First-principles data

DFT (r2SCAN) gives AgMg2WO6 (P1) (remark: may be too low, without LO-TO splitting) a maximum phonon wavenumber of 807 cm-1.
DFT (r2SCAN) gives AgCuSbO4 (Imma) (remark: may be too low, without LO-TO splitting) a maximum phonon wavenumber of 633 cm-1.
r2SCAN+rVV10 gives the thallium mercury chloride TlHgCl3 (Pnma) a maximum phonon wavenumber of 285 cm-1, an arithmetic mean of the phonon frequencies of 107 cm-1, a Debye temperature from the first moment of the phonon density of states of 205 K, a max. phononic bandgap width of 45 cm-1, a zero-point energy correction of 19.9 meV per atom and a cV(298 K) of 0.236 J g⁻¹ K⁻¹.
r2SCAN+U predicts that the gallium chromium tungsten oxide GaCrWO6 (P42nm) has a maximum phonon wavenumber of 865 cm-1, an arithmetic mean of the phonon frequencies of 403 cm-1, a Debye temperature from the first moment of the phonon density of states of 773 K, a max. phononic bandgap width of 52 cm-1, a zero-point energy correction of 74.9 meV per atom and a cV(298 K) of 0.405 J g⁻¹ K⁻¹.
DFT (r2SCAN) predicts that BaCuSF (P4/nmm) has a maximum phonon wavenumber of 374 cm-1, a highest zone-center longitudinal optical phonon frequency of 374 cm-1, an arithmetic mean of the phonon frequencies of 159 cm-1, a Debye temperature from the first moment of the phonon density of states of 305 K, a max. phononic bandgap width of 0 cm-1 and a zero-point energy correction of 29.6 meV per atom.
r2SCAN+U gives NiB4O7 (Cmcm) a maximum phonon wavenumber of 1320 cm-1, a highest zone-center longitudinal optical phonon frequency of 1320 cm-1, an arithmetic mean of the phonon frequencies of 663 cm-1, a Debye temperature from the first moment of the phonon density of states of 1271 K, a max. phononic bandgap width of 0 cm-1 and a zero-point energy correction of 123.2 meV per atom.
DFT (r2SCAN) gives LiSmO2 (P21/c) a maximum phonon wavenumber of 694 cm-1, a highest zone-center longitudinal optical phonon frequency of 694 cm-1, an arithmetic mean of the phonon frequencies of 334 cm-1, a Debye temperature from the first moment of the phonon density of states of 641 K, a max. phononic bandgap width of 11 cm-1 and a zero-point energy correction of 62.2 meV per atom.
DFT (r2SCAN) gives the calcium gallium sulfide CaGa2S4 (Cccm) a maximum phonon wavenumber of 414 cm-1, an arithmetic mean of the phonon frequencies of 215 cm-1, a Debye temperature from the first moment of the phonon density of states of 412 K, a max. phononic bandgap width of 33 cm-1, a zero-point energy correction of 39.9 meV per atom and a cV(298 K) of 0.510 J g⁻¹ K⁻¹.
DFT (r2SCAN) predicts that the gold tin phosphide Au4SnP10 (R3m) has a maximum phonon wavenumber of 495 cm-1, an arithmetic mean of the phonon frequencies of 241 cm-1, a Debye temperature from the first moment of the phonon density of states of 463 K, a max. phononic bandgap width of 44 cm-1, a zero-point energy correction of 44.9 meV per atom and a cV(298 K) of 0.266 J g⁻¹ K⁻¹.
DFT (r2SCAN) predicts that the calcium zirconium tin oxide Ca2ZrSnO6 (R3) has a maximum phonon wavenumber of 760 cm-1, a highest zone-center longitudinal optical phonon frequency of 760 cm-1, an arithmetic mean of the phonon frequencies of 334 cm-1, a Debye temperature from the first moment of the phonon density of states of 640 K, a max. phononic bandgap width of 104 cm-1 and a zero-point energy correction of 62.1 meV per atom.
DFT (r2SCAN) gives alpha-MnGa2S4 a maximum phonon wavenumber of 441 cm-1, an arithmetic mean of the phonon frequencies of 215 cm-1, a Debye temperature from the first moment of the phonon density of states of 412 K, a max. phononic bandgap width of 10 cm-1, a zero-point energy correction of 40.0 meV per atom and a cV(298 K) of 0.486 J g⁻¹ K⁻¹.
DFT (r2SCAN) predicts that the strontium tin oxide Sr2Sn3O8 (P63mc) has a maximum phonon wavenumber of 654 cm-1, a highest zone-center longitudinal optical phonon frequency of 654 cm-1, an arithmetic mean of the phonon frequencies of 331 cm-1, a Debye temperature from the first moment of the phonon density of states of 635 K, a max. phononic bandgap width of 10 cm-1 and a zero-point energy correction of 61.6 meV per atom.
r2SCAN+U gives NiTa2O6 (P42/mnm) a maximum phonon wavenumber of 886 cm-1, an arithmetic mean of the phonon frequencies of 367 cm-1, a Debye temperature from the first moment of the phonon density of states of 704 K, a max. phononic bandgap width of 14 cm-1, a zero-point energy correction of 68.3 meV per atom and a cV(298 K) of 0.328 J g⁻¹ K⁻¹.
r2SCAN+rVV10 gives Rb2TiP2 (Ibam) a maximum phonon wavenumber of 429 cm-1, an arithmetic mean of the phonon frequencies of 167 cm-1, a Debye temperature from the first moment of the phonon density of states of 321 K, a max. phononic bandgap width of 48 cm-1, a zero-point energy correction of 31.2 meV per atom and a cV(298 K) of 0.411 J g⁻¹ K⁻¹.
r2SCAN+rVV10 gives the zinc beryllium telluride ZnBeTe2 (Cm) a maximum phonon wavenumber of 485 cm-1, a highest zone-center longitudinal optical phonon frequency of 476 cm-1, an arithmetic mean of the phonon frequencies of 202 cm-1, a Debye temperature from the first moment of the phonon density of states of 387 K, a max. phononic bandgap width of 184 cm-1 and a zero-point energy correction of 37.5 meV per atom.
DFT (r2SCAN) gives Sr2PtH6 (Cmce) a maximum phonon wavenumber of 2056 cm-1, an arithmetic mean of the phonon frequencies of 700 cm-1, a Debye temperature from the first moment of the phonon density of states of 1343 K, a max. phononic bandgap width of 330 cm-1, a zero-point energy correction of 130.2 meV per atom and a cV(298 K) of 0.306 J g⁻¹ K⁻¹.